First-principles data

Calculations on neutral nickel on the silicon site (NiSi) (site 2 of 2) in Zr₂NiSi₃ (Fmmm, #69) (periodic cell with 24 atoms) with GGA-PBEsol yield a DOS within ~0.4 eV of E_F of 0.438 states/eV per atom.